Simulation summary

Compound  Case  Theory  Remark  Result
amorphous oxide of Ga and Zn in the atomic ratio 5:1  O atom (bonded to 3 Ga; 2.71 Å from the defect) at an O vacancy with one H 2.4 Å away (charge -1; as H on metal; the missing O was bonded to 2 Ga and 1 Zn; the metals nearest to the vacant site are Ga at 1.5 Å, Zn at 1.7 Å, Ga at 2.1 Å, Ga at 2.6 Å and Ga at 2.9 Å)  r2SCAN  such values missed their lab check; a learned potential made the glass; metals trap two of the electrons  quadrupole coupling C_Q of ¹⁷O 6.26 MHz; field-gradient asymmetry η 0.45
c-elemental silicon  vanadium interstitial paired with a substitutional Au impurity, charge 0, spin 1, about C3v symmetry, nucleus: V with 9 Si at 2.46 to 2.75 Å and 1 Au at 2.58 Å, part of the defect and with the most spin  DD-PBE0 on HSE06 geometries  not checked against measurements  quadrupole coupling eQVzz/h of ⁵¹V -0.71 MHz